Simulation summary

amorphous SiO2/largely crystalline HfO2 with a layer of Ti oxide at 10.9×10¹⁴ cations/cm² | r²SCAN with HSE06's opening (remark: a learned potential made the glass; this method failed its lab check) | theoretical slab E_g 4.192 eV
amorphous SiO2/largely crystalline HfO2 with an oxide layer of 75% Nb and 25% Ca | r²SCAN with HSE06's opening (remark: a learned potential made the glass) | theoretical slab E_g 4.162 eV
amorphous SiO2/largely crystalline HfO2 with an oxide layer of 50% Y and 50% Zr | r²SCAN with HSE06's opening (remark: a learned potential made the glass) | theoretical slab E_g 5.022 eV
amorphous SiO2/largely crystalline HfO2 with a mixed oxide layer of 50% In and 50% Nb at 10.9×10¹⁴ cations/cm² | r²SCAN with HSE06's opening (remark: a learned potential made the glass; this method failed its lab check) | theoretical slab E_g 4.000 eV
amorphous SiO2/largely crystalline HfO2 with a mixed oxide layer of 50% Ac and 50% Ce at 3.6×10¹⁴ cations/cm² | r²SCAN with HSE06's opening (remark: a learned potential made the glass; this method failed its lab check) | theoretical slab E_g 2.979 eV
amorphous SiO2/largely crystalline HfO2 with a layer of Te oxide at 10.9×10¹⁴ cations/cm² | r²SCAN with HSE06's opening (remark: a learned potential made the glass; this method failed its lab check) | theoretical slab E_g 3.629 eV
amorphous SiO2/largely crystalline HfO2 with a mixed oxide layer of 50% La and 50% Lu at 3.6×10¹⁴ cations/cm² | r²SCAN with HSE06's opening (remark: a learned potential made the glass; this method failed its lab check) | theoretical slab E_g 5.015 eV
amorphous SiO2/largely crystalline HfO2 stack with an Mo–P oxide layer, 50% Mo and 50% P | r²SCAN with HSE06's opening (remark: a learned potential made the glass) | theoretical slab E_g 3.094 eV
amorphous SiO2/largely crystalline HfO2 stack with an Bi–Ca oxide layer, 50% Bi and 50% Ca | r²SCAN with HSE06's opening (remark: a learned potential made the glass) | theoretical slab E_g 4.305 eV
amorphous SiO2/largely crystalline HfO2 stack with an Dy–Ti oxide layer, 50% Dy and 50% Ti | r²SCAN with HSE06's opening (remark: a learned potential made the glass; 4f levels left out) | theoretical slab E_g 4.385 eV
amorphous SiO2/largely crystalline HfO2 with an oxide layer of 50% Ce and 50% Nb | r²SCAN with HSE06's opening (remark: a learned potential made the glass) | theoretical slab E_g 2.794 eV
amorphous SiO2/largely crystalline HfO2 stack with an Al–Ac oxide layer, 75% Al and 25% Ac | r²SCAN with HSE06's opening (remark: a learned potential made the glass) | theoretical slab E_g 4.918 eV
amorphous SiO2/largely crystalline HfO2 with an oxide layer of 75% Po and 25% In | r²SCAN with HSE06's opening (remark: a learned potential made the glass) | theoretical slab E_g 3.703 eV
amorphous SiO2/largely crystalline HfO2 with an oxide layer of 75% Y and 25% Mg | r²SCAN with HSE06's opening (remark: a learned potential made the glass) | theoretical slab E_g 5.001 eV